Computed values

Co4 Ge2 Si2 V3 in Immm by DFT (r2SCAN) => density 7.237 g/cm³, mean distance to the nearest neighbour 2.336 Å, lattice constant a 3.595 Å, lattice constant b 6.317 Å, lattice constant c 11.92 Å, mean distance from the V site to its first shell of neighbours 2.644 Å
Nb₂AlGa intermetallic in C2/c by DFT (r2SCAN) => density 7.029 g/cm³, mean distance to the nearest neighbour 2.543 Å
Al1 Ge1 Mn2 Pt2 Ti2 in P-4m2 by DFT (PBEsol) => density 10.67 g/cm³, mean distance to the nearest neighbour 2.576 Å, lattice constant a 4.132 Å, lattice constant c 6.336 Å, mean distance from the Pt site to its 8 nearest neighbours 2.604 Å
Ta₃Hf₄ intermetallic in I4/mmm by DFT (PBEsol) => density 15.12 g/cm³, mean distance to the nearest neighbour 2.939 Å, lattice constant a 3.572 Å, lattice constant c 21.63 Å, mean distance from the Hf site to its 8 nearest neighbours 2.973 Å